DFT results

Task: estimate the r2SCAN result for Sc3Hf9AsTe23 in P31m.
Answer: magnetic moment per atom 0.00 μB per atom